Computed values

r2SCAN with HSE06 band edges run on BaO4Sr3 [No. 65], substitutional lithium on the strontium site, Wyckoff position 4f (0.25, 0.25, 0.5), growth conditions most favorable for the defect finished: ΔHf (EF = E_VBM + Eg/2) = 0.27 eV
DFT-r2SCAN run on stannite-type CuInSe4Zn2 finished: volume per atom = 23.6 A^3/atom